DFT results

wurtzite ZnO with Sc on 4.17% of the cation sites and compensating vacancies on 2.08% of the cation sites, stress-free, one quasi-random Zn45Sc2O48 cell by LDA (remark: the same calculation in r2SCAN+rVV10 missed its lab check) → ε∞,⊥ 4.81, electronic contribution-only relative permittivity ε∞,33, 3 ∥ c 4.87
bare Ir(111) slab, Hf atom (in HfI3; bonded to 3 I, and to 3 Ir of the surface) of reacted HfI4 (split into HfI3 (on Ir) and I (on Ir)), adsorbed at a surface density of 0.98 × 10¹⁴ per cm² by r2SCAN ΔSCF on r2SCAN+rVV10 geometries (remark: not checked against measurements; other products may be lower; less sure for a transition metal in a compound) → Hf 4f7/2 BE shift from Hf with 4 bonded I neighbors in HfI4 vapor (WF of the adsorbate-free surface added) -2.33 eV, initial-state Hf 4f7/2 binding energy shift (vs. Hf bound to 4 I in gaseous HfI4, work function of the adsorbate-free surface added) -0.11 eV, core-hole screening part of ΔEB(Hf 4f7/2) relative to Hf coordinated by 4 I in HfI4(g), with the adsorbate-free work function Φ added -2.22 eV
5-atom gold nucleus on the clean ZrN(100) surface, no reaction with the surface by r2SCAN+rVV10 (remark: this method missed its lab check; a larger cell may hold a lower, longer shape; the program warned about an electronic state) → energy of the heaped or upright form less the flat-lying form 0.51 eV
InGaZnO4 (amorphous, quench rate = 3 K/ps), O atom (bonded to 2 In and 1 Ga; 2.83 Å from the defect) at an O vacancy (charge +2; the missing O was bonded to 1 In and 2 Ga; nearest metals Ga at 2.4 Å, Zn at 2.7 Å, Ga at 2.7 Å, In at 2.8 Å and Zn at 2.8 Å) by HSE06 on r2SCAN geometries (remark: such values missed their lab check; a learned potential made the glass) → C_Q(¹⁷O) 5.70 MHz
CoSi2 (Fm-3m), fluorite-type structure, in compression along [110], other stresses relaxed by r2SCAN → smallest eigenvalue ρv² of the acoustic tensor under 4% compressive strain 31.2 GPa
In-Zn-O in the amorphous phase (In:Zn at. ratio 1:3), In atom (bonded to 5 O; 3.04 Å from the defect) at interstitial H (charge -1; as H on metal; nearest metals Zn at 1.7 Å, Zn at 1.7 Å, In at 2.6 Å, Zn at 2.8 Å and Zn at 3.0 Å) by r2SCAN (remark: such values missed their lab check, which had only other elements; a learned potential made the glass; usually not the lowest form at this charge; includes a lasting rearrangement of the glass) → ¹¹⁵In quadrupolar coupling constant C_Q -313 MHz, quadrupole asymmetry parameter η 0.58
bare GaN(10-10) surface, reaction In (adatom) + Ga (top layer) → In (top layer) + Ga (adatom) (incorporation of an adatom), periodic surface cell, 1.32 nm² by HSE06-D3(BJ)//r2SCAN+rVV10 (remark: not checked against measurements; includes a rearrangement of the surface) → energy of incorporation, negative when favorable 0.90 eV
ordered Hf0.5Zr0.5O2 (Pc), chromium replacing hafnium (Cr_Hf), ordered alloy, ground-state structure in each charge state by r2SCAN (remark: not checked against measurements) → V_rel (q = 0) -2.7 Å³